Compound & Case & Method & Remark & S 2p core-level binding energy shift relative to substitutional S on the Si site in charge state 0 [eV] \\
\hline
Si (silicon) & (S_Si–Cl_i) defect complex, charge +1, atom: S with 6 Si at 2.30 to 2.96 Å and 1 Cl at 2.63 Å, part of the defect & HSE06 ΔSCF on r²SCAN geometries & such values missed their lab check, which had only other elements; one k-point can split like atoms by about 0.3 eV; less sure, as charge may have moved towards the hole & 0.12 \\